DFT results

Task: estimate the r²SCAN+rVV10 result for the band of the umbrella of CH3 bonded to Si (3 modes per cell) at the reacting site before the step O-SiMe3* + ZrCp(NMe2)3 → O-Zr(C5H5)(NMe2)2* + SiMe3(NMe2) (earlier: SiMe3(NMe2) binds at O-H and loses NMe2 as HNMe2) on OH-terminated α-cristobalite SiO<sub>2</sub>(101) with 4.9 single Si-OH groups per nm² (cell area 1.6 nm²) (remark: such values missed their lab check in r2SCAN+rVV10).
Answer: lowest harmonic normal-mode frequency within the band 1268 1/cm and max. harmonic freq. in the band 1279 1/cm